[vdW-DF2] enol-Hacac/Pt(111) (clean surface), coverage 0.94 × 10¹⁴ cm⁻², molecular state (remark: the same calculation in r2SCAN+rVV10 missed its lab check): electronic adsorption energy ΔE_ads, exothermic negative = -0.30 eV
[r2SCAN] 4H-SiC [P6_3mc, hexagonal], O(C)–O(C) complex, 4H polytype, charge 0, on the C site with 4 Si at 1.88 to 1.90 Å, atom: Si with 1 O at 1.67 Å, 2 C at 1.87 to 1.89 Å and 1 Si at 2.33 Å, 1.6 Å from the defect: ground-state q_Bader(Si) = 1.89 e, Si Bader charge variation ΔQ with respect to the perfect lattice = -0.85 e
[ωB97M-V//ωB97X-D3(BJ)] gaseous Ta(GeH3)Cl4, name: tetrachloro(germyl)tantalum: Ge 4p weight in the hole orbital created by vertical ionization = 33 %, Ta 5d weight in the hole orbital created by vertical ionization = 26 %, Cl 3p weight in the hole orbital created by vertical ionization = 22 %, H 1s weight in the hole orbital created by vertical ionization = 8 %, fraction of the vertically ionized orbital outside the occupied free-atom shells = 5 %, RMS radius of the orbital vacated by vertical ionization = 2.0 angstrom
[scalar-relativistic r2SCAN] pair of neutral Ge and Hg atoms in vacuum, energetically most favorable electronic state identified: highest occupied molecular orbital energy at a separation of 0.8 Å = -6.22 eV, highest occupied molecular orbital energy at a separation of 0.9 Å = -6.18 eV, highest occupied molecular orbital energy at a separation of 1 Å = -5.29 eV, highest occupied molecular orbital energy at a separation of 1.1 Å = -5.58 eV, highest occupied molecular orbital energy at a separation of 1.2 Å = -5.81 eV, highest occupied molecular orbital energy at a separation of 1.3 Å = -5.59 eV
[r2SCAN on r2SCAN+rVV10 geometries] pristine Ru(0001), C atom (in C8H8O2Ru; bonded to O and Ru, and to 3 Ru of the surface; one of 2 alike) of reacted tricarbonyl(1,3-cyclohexadiene)ruthenium (split into C8H8O2Ru (on Ru) and CO (on Ru)), adsorbed at a surface density of 0.99 × 10¹⁴ per cm² (remark: other products may be lower): Bader atomic charge q(C) in the electronic ground state = 0.52 e, Bader charge on C in the core-hole state, including the charge of the hole = -0.18 e, increase in the adsorbate's Bader electron population with the core hole (an overestimate of the charge transfer) = 1.08
[r2SCAN] monoclinic HfO2 [P2_1/c, monoclinic], Cu(i) center, net magnetization 1 μB (q = 0), 0 μB (q = -1) (remark: one charge is never the lowest (negative U); this method missed its lab check): trap level Et − Ev (0/-) = 3.88 eV, trap depth Ec − Et (0/-) = 0.71 eV
[r2SCAN on r2SCAN+rVV10 geometries] Al2O3(0001) (α phase, clean surface), Cl atom (in Cl4Nb; bonded to Nb, and to Al of the surface; one of 2 alike) of reacted NbCl5 (split into Cl4Nb (on Al and O) and Cl (on Al)), adsorbed at a surface density of 0.73 × 10¹⁴ per cm² (remark: other products may be lower): Bader atomic charge q(Cl) in the electronic ground state = -0.72 e, Bader charge on Cl in the core-hole state, including the charge of the hole = 0.00 e, increase in the adsorbate's Bader electron population with the core hole (an overestimate of the charge transfer) = 0.22, difference between the highest and lowest initial-state Cl 2p3/2 shifts of like atoms = 0.20 eV
[HSE06] LuRh [Pm-3m], r2SCAN structure: ρ₀λ product (constant mean free path approximation) = 16.3 ×10⁻¹⁶ Ω m²
[r2SCAN] IrAl (CsCl prototype), Σ3 (111)[1-10] symmetric tilt grain boundary, Ru on Al site, substituted for the most compressed Al atom, one solute atom per 0.62 nm² of grain boundary (remark: not checked against measurements; the solute relaxes over 1 Å off that site): impurity segregation energy with respect to a substitutional lattice site in bulk IrAl (negative if bound) = -1.49 eV
[HSE06 on r2SCAN+rVV10 geometries] sub-stoichiometric tetragonal ZrO2 (P42/nmc) with 1.56% uncompensated vacancies on O sites, in its most stable orientation for a coherent match to the (001) plane of the polar polymorph under +2% biaxial strain, Zr32O63 supercell (remark: not checked against measurements; the tetragonal cell is distorted, and is tetragonal only on average): computed VBM–CBM gap (counting any defect levels) = 2.43 eV
[PBE0-D3(BJ)/SMD//B3LYP-D4 with no outer waters and a literature proton hydration energy] single-electron reduction of the [RuF3(H2O)3]⁺ cation to its neutral form in water (remark: the same calculation in ωB97M-V/SMD missed its lab check; the method's mean absolute error on like measurements is 0.38 V): E° vs SHE = 0.95 V
[LAK ΔSCF on r2SCAN geometries] amorphous In-Ga-Zn-O (In:Ga:Zn = 2:3:1), Ga atom (with a share of the trapped electrons; neighbours O at 1.92, 1.92, 1.96 and 2.02 Å; nearest metal Ga at 2.65 Å; 2.22 Å from the defect) at an O vacancy holding one H (charge -1; as H on metal; the missing O was bonded to 1 In and 2 Ga; nearest metals Ga at 2.0 Å, In at 2.1 Å, Ga at 2.2 Å, Ga at 2.6 Å and Ga at 3.4 Å) (remark: not checked against measurements; a learned potential made the glass; it may ionize in a larger cell; metals trap two of the electrons, and in HSE06 such forms are almost never as stable as charge +1; without the cell's charged background, about 0.2 eV higher per unit of positive charge): Ga 2p XPS binding energy shift vs. the mean over Ga atoms in the defect-free film = -1.00 eV
[harmonic transition-state theory on rev-vdW-DF2] reaction RhCp(CO)2* → Rh(CO)2* + (Cp)* on Rh(111) precovered with 3.8 NH per nm², 1.57 nm² surface supercell (remark: this method missed its lab check on clean surfaces' barriers; DFT didn't follow the whole path; may be too fast, as any rise to the separated fragments isn't counted): log₁₀ of the forward rate constant kf (s⁻¹) at 200 °C = 8.4, log₁₀ of the forward rate constant kf (s⁻¹) at 300 °C = 9.2, log₁₀ of the forward rate constant kf (s⁻¹) at 400 °C = 9.7, decadic logarithm of the reactive sticking coefficient at 300 °C in the absence of blocking by the layer = 0.0
[HISS] Si dangling bond (backed by two Ge and one Si) with Sb in place of the Si near the interface of HfO2/SiO2 on Si0.75Ge0.25(001) strained to Si, depth 0.6 Å in Si0.75Ge0.25, interface 4 = lower (001) Si0.75Ge0.25 face meeting SiO2 (remark: one site in one model; not checked against measurements): passivation reaction energy (negative if exothermic) exchanging atoms with rhombohedral Sb and Si (Fermi level at mid-gap of Si0.75Ge0.25) = -1.13 eV
[r2SCAN] a-InGaZnO4 (low density, 5.24 g/cc), O atom (bonded to 1 In and 3 Zn at 1.92 to 2.07 Å), defect-free, melt-quenched sample 3 (remark: such values missed their lab check; a learned potential made the glass): ¹⁷O quadrupolar coupling constant C_Q = 1.54 MHz, electric-field-gradient (EFG) asymmetry η = 0.82
[optB88-vdW on rev-vdW-DF2 geometries] OH-terminated α-cristobalite SiO2(101) (single silanols, 4.9 nm⁻²), ordered monolayer of the aminosilane C15H35NSi (O-H* + R-SiMe2(NMe2) → O-SiMe2R* + HNMe2, R = undecyl), grafting density 2.45 molecules/nm², 2 per simulation cell (remark: this kind of calculation missed its lab check; such changes were mostly too negative): change in work function after coating, taken as the vacuum-level step with band bending neglected = -0.74 eV
[ωB97M-V//ωB97X-D3(BJ)] electron-impact cracking of MoOCl3 gas to MoCl3⁺ + O + 2e⁻ (remark: not checked against measurements): thermodynamic threshold energy at 0 K = 14.91 eV
[r2SCAN with HSE06 band edges] cubic Sc2O3 [Ia-3], C on O's site, in the growth that favours it most, with chemical potentials relative to the elements of 0 eV for C and -5.36 eV for O (remark: not checked against measurements): E_f(q = +3, EF = E_VBM) = -4.56 eV, E_f(q = +2, EF = E_VBM) = -2.04 eV, E_f(q = +1, EF = E_VBM) = 0.82 eV, E_f(q = -1, EF = E_VBM) = 7.03 eV, E_f(q = -2, EF = E_VBM) = 10.83 eV
[HSE06-D3(BJ)//r2SCAN+rVV10] SrF2(111) slab, ligand transfer F* + Si(CH3)4 → CH3* + SiF(CH3)3, which hands CH3 to a top Sr atom (originally bonded to 7 F), surface unit cell of 1.29 nm² (remark: not checked against measurements): reactant adsorption energy before reaction (negative means binding) = -0.50 eV, ΔE_rxn (separated reactants → separated products) = 1.50 eV, energy change from the separated reactants to the products as adsorbed, desorption not included = 0.85 eV, desorption energy of the volatile product = 0.65 eV
[B2GP-PLYP-D3(BJ)//ωB97X-D3(BJ)] gas-phase dissociation GeMe(NH2)2 → Ge(NH2)2 + CH3 (remark: not checked against measurements): bond dissociation energy at 0 K = 0.99 eV
[harmonic transition-state theory on optB88-vdW//rev-vdW-DF2] WO2Cl2_ads + BH2_ads → WO2Cl_ads + BH2Cl_ads over W(110) (remark: the same calculation in rev-vdW-DF2 missed its lab check on barriers; a pose with a barely broken bond is lower; an earlier saddle may be higher): log10 of the forward rate constant in site⁻¹ s⁻¹ at 200 °C and unit coverages = 5.9, log10 of the forward rate constant in site⁻¹ s⁻¹ at 300 °C and unit coverages = 7.0, log10 of the forward rate constant in site⁻¹ s⁻¹ at 400 °C and unit coverages = 7.7
[optB88-vdW//rev-vdW-DF2] reaction ScCp2Cl* → ScCp2* + Cl* on Al/Sc-terminated Al3Sc(111) (remark: this method puts whole depositions too far uphill): reaction energy for separately adsorbed reactants and products = 0.11 eV
[transition-state theory on rev-vdW-DF2//r2SCAN+rVV10] H/Si(100)-(2×1) at one H per dimer atom, reaction Si-H* + Si3H8 → Si-SiH3* + SiH3(SiH3), 1.18 nm² slab cell, gas phase at 10 Pa (remark: this method missed its lab check on sticking probabilities): Arrhenius activation energy Ea with the adsorbed state as initial state, T = 250 °C = 2.08 eV, common logarithm of the forward reaction rate coefficient (per second, from the adsorbed state) at 250 °C = -7.3, common logarithm of the rate coefficient for the reverse process (per second) at 250 °C = -8.5, log10 of the reaction probability per impingement at T = 250 °C = -21.0
[r2SCAN + Landauer transport] (101) twin grain boundary in MnP-structured NiSi (remark: this method missed its lab check on pure metals' clean boundaries; a lower structure may exist): area-normalized resistance = 1.64 fΩ m², average electron reflection coefficient = 50.6 %, specific Landauer conductance (per unit area) = 0.3084 ×10¹⁵ S/m²
[r2SCAN-D4/SMD//B3LYP-D4 with no outer waters] aqueous equilibrium [Sn(H2O)6]⁴⁺ + F⁻ ⇌ [SnF(H2O)5]³⁺ + H2O (remark: the same calculation in ωB97M-V/SMD missed its lab check; the method's mean absolute error on like measurements is 8.8 log units): log₁₀ K_bind (25 °C) = 33.9
[HSE06] O vacancy decorated with NH near the interface of amorphous HfO2 on amorphous InGa3Zn2O8, in the amorphous HfO2, 0.2 Å away from interface 1 (remark: one site in one model; includes a wider rearrangement of the stack; a lower structure may be missing; the passivant doesn't stay bonded at the defect; not checked against measurements): binding energy (positive if bound) relative to a free NH radical, charge +2 before and after = 1.97 eV, Eb vs. free NH radical (EF = E_VBM of a-InGa3Zn2O8, positive if bound) = 7.50 eV, energy gained on binding a free NH radical with the Fermi energy at midgap in amorphous InGa3Zn2O8 = 4.64 eV
[binary-encounter-Bethe (BEB) theory on Hartree-Fock orbitals with an ωB97M-V threshold] gaseous TaHF2, name: difluorohydridotantalum (remark: not checked against measurements; Hartree-Fock's electronic state may differ from DFT's; a ground state's spin is unsure): electron-impact TICS at 10 eV = 0.177 Å², electron-impact TICS at 12 eV = 0.500 Å², electron-impact TICS at 15 eV = 1.18 Å², electron-impact TICS at 20 eV = 2.34 Å², electron-impact TICS at 30 eV = 4.34 Å², electron-impact TICS at 50 eV = 6.01 Å²
[PBE0-D3(BJ) on r2SCAN+rVV10 geometries] amorphous SiO2 with one OH group per six Si atoms (Si36O75H6 model), reaction Si-O + NH3 → Si-NH2 + H-O of one molecule with one Si-O bond, attack at the Si of one SiO4 unit, 1.62 Å bond picked for low final-state energy, leaving O shared by 2 Si with a bridging angle of 152° (remark: barely checked against measurements; the glass is a bond-switching model; probably about 0.2 eV too low, to judge by coupled cluster on molecules): ETS (vs. free gas + empty glass) = 0.65 eV, ΔE‡ relative to the molecule's lowest minimum beside the bond = 1.42 eV
[PBE0-D3(BJ)] the gas-phase reaction Si(NH2)4 → Si(NH2)3 + NH2 (remark: not checked against measurements): BDE at 298 K = 455.4 kJ mol⁻¹, ΔS_rxn at 298 K and 1 bar = 191 J/(mol K)
[ωB97M-V/SMD//B3LYP-D4 with 12 explicit outer waters] aqueous equilibrium [Ce(H2PO4)(H2O)7]²⁺ + H2O ⇌ [Ce(HPO4)(H2O)8]⁺ + H⁺, ligand, in any protonation state: phosphate (remark: this method missed its lab check; the method's mean absolute error on like measurements is 1.6 log units): −log Ka at 25 °C = 2.2, standard molar Gibbs energy of reaction at 25 °C = 12.4 kJ mol⁻¹
[r2SCAN] GaN (wurtzite), Sc content 8.33% of cation sites, (0001) thin film, in-plane biaxial strain -2%, one Ga44Sc4N48 quasirandom supercell, homogeneous ferroelectric switching along the path through the planar h-BN-like configuration: Psp (half the switching charge along c) = 138.2 μC/cm²
[rev-vdW-DF2] solid Ti(C13H15)(C7H7) (C13H15 has SMILES CC(C)(C)[c-]1ccc2ccccc21, C7H7 has SMILES C1=CC=C[CH-]C=C1), molecular solid in P21/c, primitive cell of 4 formula units, assumed to pack like the corresponding zirconium compound (remark: this method missed its lab check on differences between like compounds; this functional's sublimation energies depend on the pseudopotentials): energy of sublimation in the static-lattice approximation = 129.0 kJ mol⁻¹, ΔH_sub(298 K) estimated as ΔE_static − 2RT = 124.0 kJ mol⁻¹, E_coh (relative to isolated molecules at the in-crystal geometry) = 132.0 kJ mol⁻¹, ΔE_relax (isolated molecule, crystal geometry → optimized geometry) = -3.0 kJ mol⁻¹